crystal & space group & system & method & remark & result \\
\hline
rhodium monosilicide & Pnma, no. 62 & chromium impurity atoms dissolved, chemical-potential range limited by precipitation of the pure elements or by vacancies forming spontaneously, without other compounds as competing phases & optB86b-vdW on r2SCAN geometries & the same calculation in r2SCAN missed its lab check; this route is in doubt & equilibrium E$_{a}$ for Rh-vacancy-assisted diffusion from the ground-state site, Rh-rich 5.59 eV; Q (V_Rh mechanism, equilibrium, Si-rich, from the most stable site) 3.80 eV \\
rhodium aluminide & Pm$\bar{3}$m, no. 221 & gold impurity atoms dissolved, chemical-potential range limited by precipitation of the pure elements or by vacancies forming spontaneously, without other compounds as competing phases & RPBE on r2SCAN geometries & the same calculation in r2SCAN missed its lab check; this route is in doubt & equilibrium E$_{a}$ for Rh-vacancy-assisted diffusion from the ground-state site, Rh-rich 6.14 eV; Q (V_Rh mechanism, equilibrium, Al-rich, from the most stable site) 2.86 eV \\